Crystal & Case & Theory & Remark & log10 θ_mol,eq (fractional, non-reactive) at 250 °C \\
\hline
amorphous SiO2 with 4.1 OH per 100 Å² of surface & (cyclopentadienyl)tris(dimethylamido)hafnium adsorbed on a full inhibitor layer of HCOOH (bound by HCOOH + OH* → CHO2* + H2O; 4.1 per nm²), less one molecule per cell,, supercell area 1.45 nm², p_gas = 10 Pa & transition-state theory on rev-vdW-DF2//r²SCAN+rVV10 & not checked against measurements; one patch of a glass that a learned potential made; the slab has a lower form; with estimated vibrations & -7.5 \\